r²SCAN run on TmCoSn (Pnma), (001) surface, ending in Tm over Sn finished: surface energy σ = 1.67 J/m2
r2SCAN with HSE06 band edges run on rhombohedral Sr7Hf(BO3)6 (No. 148) finished: p-type doping limit above the VBM = 1.83 eV
HSE06 run on Cu2Cd0.125Zn0.875GeS4 (No. 31), random solid solution finished: Ec(k ≈ (0, 0, 0.34)) − E_VBM = 2.06 eV
r²SCAN run on orthorhombic AlVO4(100) slab (No. 20), outermost layer Al, subsurface 2 O finished: calculated Eg,surf = 2.77 eV